DFT results

As measured, MgGeN2 (Pna21) has a density of 4.41 g/cm³ (X-ray density, X-ray powder diffraction). We ran DFT (r2SCAN) on MgGeN₂ [I-42d] and found that its unit-cell edge length a is 4.676 Å, its unit-cell edge length c is 8.577 Å, its mass density is 4.425 g cm⁻³, its average nearest-neighbour interatomic distance is 1.923 Å, its smallest first-neighbour distance of germanium is 1.871 Å and its maximum first-shell Ge–neighbour separation r_max is 1.871 Å. When RuNiSrGe₂ [F222] is calculated with vdW-DF-cx, the calculated band gap is 0.00 eV.